OH-terminated amorphous SiO2 (4.1 OH nm⁻²), tris(methylcyclopentadienyl)yttrium adsorbed, 1.45 nm² cell; transition-state theory on optB88-vdW//r²SCAN+rVV10 (remark: not checked against measurements; one patch of a glass that a learned potential made; the slab has a lower form); k_B T² d ln k_des/dT for molecular desorption at 250 °C: 1.61 eV; log10 k_des (k_des in s⁻¹) for desorption of the intact molecule at 150 °C: 0.2; log10 k_des (k_des in s⁻¹) for desorption of the intact molecule at 250 °C: 3.9; log10 k_des (k_des in s⁻¹) for desorption of the intact molecule at 350 °C: 6.4; log10 k_des (k_des in s⁻¹) for desorption of the intact molecule at 450 °C: 8.2
W (110), bare, reaction Hf(NMe2)4 → Hf(NMe2)3* + NMe2* (Hf(NMe2)4 = tetrakis(dimethylamido)hafnium) at a full inhibitor layer of pentanenitrile (bound by BuCN → C5H8N* + ½ H2; 2.7 per nm²), 1.48 nm² cell, gas at 10 Pa; transition-state theory on rev-vdW-DF2//r²SCAN+rVV10 (remark: not checked against measurements; with estimated vibrations); log10 of the forward rate constant from the adsorbed state (s⁻¹) at 250 °C: -10.2
TiN(111) with a full monolayer of O at the next-layer N lattice sites and 1/3 ML H bonded to O, reaction Mo(C6H6)2 → Mo(C6H6)* + C6H6, 0.93 nm² cell; RPBE//r²SCAN+rVV10 (remark: not checked against measurements; a structure isn't fully relaxed); reaction energy from the separated reactants to the adsorbed products: 1.11 eV; ΔE_rxn (separated reactants → separated products): 0.73 eV; energy cost of desorbing the volatile by-product: -0.38 eV
OH-terminated amorphous HfO2 (6.7 OH nm⁻²), reaction O-H* + HfCl4 → O-HfCl3* + HCl at a full inhibitor layer of dichlorodimethylsilane (bound by SiMe2Cl2 + H* → SiC2H6Cl* + HCl; 3.3 per nm²), 1.19 nm² cell, gas at 10 Pa; transition-state theory on r²SCAN+rVV10 (remark: not checked against measurements; one patch of a glass that a learned potential made; with estimated vibrations); decadic logarithm of the rate constant for release of the gaseous product from the surface in s⁻¹ at 250 °C: 12.6; base-10 logarithm of the reactive sticking coefficient, 250 °C: -17.9
β-Si3N4(0001) with 6.0 OH and 6.0 NH per nm², carrying the product of O-H* + Mo(NMe2)4 → O-Mo(NMe2)3* + HNMe2, reaction Mo(NMe2)3* + H2 → MoH(NMe2)2* + HNMe2, 1.50 nm² cell, gas at 10 Pa; transition-state theory on HSE06-D3(BJ)//r²SCAN+rVV10 (remark: not checked against measurements; a bond of the adsorbed molecule is much longer than in the gas; the precursor's own reaction is doubtful; the slab has a lower form); log10 of the net turnover frequency in s⁻¹ at 150 °C, neglecting competing reactions: -11.7; log10 of the net turnover frequency in s⁻¹ at 250 °C, neglecting competing reactions: -9.0; log10 of the net turnover frequency in s⁻¹ at 350 °C, neglecting competing reactions: -7.2; log10 of the net turnover frequency in s⁻¹ at 450 °C, neglecting competing reactions: -5.8
Ru(0001), with a quarter layer of O in hcp hollows (2×2), reaction [C2H6N]* + Ru(EtCp)2 → EtCp* + [C2H6N]Ru(EtCp) (Ru(EtCp)2 = bis(ethylcyclopentadienyl)ruthenium) at a full inhibitor layer of (dimethylamino)trimethylsilane (bound by SiMe3(NMe2) → SiC3H9* + C2H6N*; 1.1 per nm²), 1.76 nm² cell; rev-vdW-DF2//r²SCAN+rVV10 (remark: not checked against measurements; a lower path may exist; a structure isn't fully relaxed; from a constrained structure, not a true saddle); TS energy relative to separated reactants: 2.55 eV; energy barrier with respect to the adsorbed state: 3.38 eV
bare Mo(110), bis(cyclopentadienyl)dimethylhafnium adsorbed, 1.12 nm² cell, gas at 10 Pa; transition-state theory on optB88-vdW//r²SCAN+rVV10 (remark: not checked against measurements; the adsorbed molecule has a nearly broken bond); log10 of the fractional coverage of physisorbed or chemisorbed intact molecules in equilibrium with the gas at 250 °C, not counting reactions: 0.0
Cu (111), bare, bis(ethylcyclopentadienyl)ruthenium adsorbed on a full inhibitor layer of 1-hexene (bound by BuCHCH2 → C6H11* + ½ H2; 2.7 per nm²), 1.48 nm² cell, gas at 10 Pa; transition-state theory on optB88-vdW//r²SCAN+rVV10 (remark: not checked against measurements; with estimated vibrations); log10 of the fractional coverage of physisorbed or chemisorbed intact molecules in equilibrium with the gas at 250 °C, not counting reactions: -4.6
OH-terminated amorphous Al2O3 (7.2 OH nm⁻²), reaction O-[C3H9Si]* + MoO2(acac)2 → O-MoO(acac)2(O[C3H9Si])* (MoO2(acac)2 = bis(acetylacetonato)dioxomolybdenum) at a full inhibitor layer of (dimethylamino)trimethylsilane (bound by SiMe3(NMe2) + H* → SiC3H9* + C2H7N; 2.7 per nm²), 1.11 nm² cell; optB88-vdW//r²SCAN+rVV10 (remark: not checked against measurements; one patch of a glass that a learned potential made; the slab has a lower form); TS energy relative to separated reactants: 0.68 eV; energy barrier with respect to the adsorbed state: 1.86 eV; reaction energy from the separated reactants to the adsorbed products: 0.01 eV
bare NiAl(110), reaction [C4H9S]* + HfCl4 → Cl* + [C4H9S]HfCl3 at a full inhibitor layer of butanethiol (bound by BuSH → C4H9S* + ½ H2; 6.5 per nm²), 0.92 nm² cell, gas at 10 Pa; transition-state theory on optB88-vdW//r²SCAN+rVV10 (remark: not checked against measurements; a higher saddle may lie on the way; an inhibitor lifts off the surface, over an unknown barrier; an unconfirmed saddle; with estimated vibrations); Arrhenius activation energy of the reaction from the adsorbed state at 250 °C: 1.27 eV; log10 of the forward rate constant from the adsorbed state (s⁻¹) at 250 °C: 0.2; log k_b (base 10, backward reaction, s⁻¹) at 250 °C: 2.1; base-10 logarithm of the reactive sticking coefficient, 250 °C: -13.0
a-MoO3 with 4.1 OH/nm² (Mo native oxide model), reaction C6H11* + H2 → C6H12 + H* at a full inhibitor layer of 3-hexyne (bound by hexyne + H* → C6H11*; 2.7 per nm²), 1.46 nm² cell; r²SCAN+rVV10 (remark: one patch of a glass that a learned potential made); lower limit of the transition-state imaginary frequency: 432 1/cm; ZPE(TS) − ZPE(separated reactants): 0.07 eV
hydroxylated monoclinic ZrO2(-111), with 4.5 bridging OH per nm², carrying the product of O-H* + RuCpEt(CO)2 → O-RuEt(CO)2* + CpH, reaction RuEt(CO)2* + H2 → RuH(CO)2* + C2H6, 1.33 nm² cell, gas at 10 Pa; transition-state theory on rev-vdW-DF2//r²SCAN+rVV10 (remark: not checked against measurements; the reference surface relaxed to a lower form); activation energy from the local Arrhenius slope for gaseous product desorption at 250 °C: 0.17 eV; decadic logarithm of the rate constant for release of the gaseous product from the surface in s⁻¹ at 250 °C: 12.6
Pt (111), bare, reaction Hf(MeCp)2Me(OMe) → C14H19HfO* + H* (by C-H scission; Hf(MeCp)2Me(OMe) = methoxo(methyl)bis(methylcyclopentadienyl)hafnium), 1.07 nm² cell; r²SCAN+rVV10 (remark: this method missed its lab check on barriers; its electronic state is in doubt); energy barrier with respect to the adsorbed state: 0.78 eV; TS energy relative to separated reactants: -1.34 eV